{"compound": "CuAl2 (copper dialuminide)", "space_group": "I4/mcm, no. 140", "system": "randomly located oxygen interstitial defects (O_i), 2.9 defects per 100 lattice sites, static lattice, directionally averaged", "method": "LDA + Kubo-Greenwood on PBEsol geometries", "remark": "not checked against measurements", "residual electrical resistivity [μΩ·cm]": 21.3, "residual resistivity per unit defect concentration [μΩ cm per % of sites]": 7.5}
{"compound": "RuAl (ruthenium aluminide)", "space_group": "Pm-3m, no. 221", "system": "randomly located aluminum vacancy defects (V_Al), 11.8 defects per 100 lattice sites, i.e. 24% of the Al sublattice, static lattice, directionally averaged", "method": "LDA + Kubo-Greenwood on PBEsol geometries", "remark": "not checked against measurements; run without spin, though such a defect may be magnetic", "residual electrical resistivity [μΩ·cm]": 74.7, "residual resistivity per unit defect concentration [μΩ cm per % of sites]": 6.3}
{"compound": "TiSi2 (titanium disilicide)", "space_group": "Fddd, no. 70", "system": "randomly distributed substitutional Si on Ti sites, 6.2 defects per 100 lattice sites, i.e. 19% of the Ti sublattice, static lattice, directionally averaged", "method": "r2SCAN + Kubo-Greenwood on PBEsol geometries", "remark": "not checked against measurements; many defects may have changed form on relaxing", "residual electrical resistivity [μΩ·cm]": 102, "residual resistivity per unit defect concentration [μΩ cm per % of sites]": 16}
{"compound": "Ni5Al3", "space_group": "Cmmm, no. 65", "system": "randomly located aluminum vacancy defects (V_Al), 6.2 defects per 100 lattice sites, i.e. 17% of the Al sublattice, static lattice, directionally averaged", "method": "PBEsol + Kubo-Greenwood", "remark": "not checked against measurements; the extrapolation to zero broadening is over 20% unsure", "residual electrical resistivity [μΩ·cm]": 75.5, "residual resistivity per unit defect concentration [μΩ cm per % of sites]": 12}
{"compound": "a-Mo80P20", "system": "simulated melt quench, clamped nuclei", "method": "PBEsol + Kubo-Greenwood", "remark": "the same calculation in r2SCAN missed its lab check on glasses; a learned potential made the glass", "ρ_0 [μΩ·cm]": 126}
{"compound": "Ru2Si", "space_group": "Pnma, no. 62", "system": "atomic site-swapping disorder, long-range order parameter S = 0.74, with 1 fully ordered and 0 fully disordered, static lattice, directionally averaged", "method": "LDA + Kubo-Greenwood on PBEsol geometries", "remark": "not checked against measurements", "residual electrical resistivity [μΩ·cm]": 173}
{"compound": "NiAl (nickel monoaluminide)", "space_group": "Pm-3m, no. 221", "system": "randomly located aluminum vacancy defects (V_Al), 11.8 defects per 100 lattice sites, i.e. 24% of the Al sublattice, static lattice, directionally averaged", "method": "PBEsol + Kubo-Greenwood", "remark": "not checked against measurements; many defects may have changed form on relaxing; not fully relaxed", "residual electrical resistivity [μΩ·cm]": 50.7, "residual resistivity per unit defect concentration [μΩ cm per % of sites]": 4.3}
{"compound": "CuAl", "space_group": "C2/m, no. 12", "system": "randomly distributed substitutional Cu on Al sites, 6.0 defects per 100 lattice sites, i.e. 12% of the Al sublattice, static lattice, directionally averaged", "method": "r2SCAN + Kubo-Greenwood on PBEsol geometries", "remark": "not checked against measurements", "residual electrical resistivity [μΩ·cm]": 16.1, "residual resistivity per unit defect concentration [μΩ cm per % of sites]": 2.7}